Computed values

The point defect In_Al× in ordered In₀.₅Al₀.₅P (#115) (32-atom cell, from the pure elements) was studied in RPBE (remark: doubtful: it includes the strain energy of another functional's geometry), where its formation energy equals 1.13 eV.
A freestanding sheet of CrCl₃ (chromium trichloride) was studied in DFT (PBE), where its electron affinity equals 4.91 eV.